DFT results

PBE predicts that YMoC2 in Pnma has an E_form of -0.27 eV/atom.
PBE predicts that YBC3 in #55 has an atomic volume of 10.1 Å³/atom.
r2SCAN gives ScH2(BH4) in #50 an atomic volume of 7.2 Å³/atom.
r2SCAN+rVV10 predicts that TlBa2GdTe4 in #42 has a calculated minimum direct band gap of 1.12 eV.
r2SCAN+rVV10 gives SnTe in #62 a net magnetization of 0.00 μB/atom.
r2SCAN+rVV10 predicts that NbSiSe4Br4 in #2 has an atomic volume of 30.1 Å³/atom.
HSE06 gives BaZr(BO3)2 in #166 an E_form of -3.06 eV/atom.
r2SCAN predicts that Sn2OF5 in #12 has an E_form of -2.49 eV/atom.